Computed values

Fe2 Ni3 Pt2 (space group I4/mmm) was studied in BLYP+SOC, where its net magnetization equals 1.09 μB/atom.
Within PBEsol, Cu1 Mn4 O8 (space group C2/m) is found to have a net magnetization of 0.85 μB/atom.